r2SCAN+rVV10 gives MoCl5 adsorbed on a full inhibitor layer of 1,2,4-triazole (bound by triazole + OH* → C2H2N3* + H2O; 2.7 per nm²) on non-crystalline Al₂O₃ with 7.2 surface OH groups per square nanometer (1.11 nm² cell) (remark: one patch of a glass that a learned potential made; the slab has a lower form) a shortest distance from the molecule's Mo to an inhibitor's N of 2.22 Å, a height of the precursor's Mo above the undisturbed layer's top heavy atom of 1.1 Å and a net Bader charge of the adsorbed molecule of -0.16 e.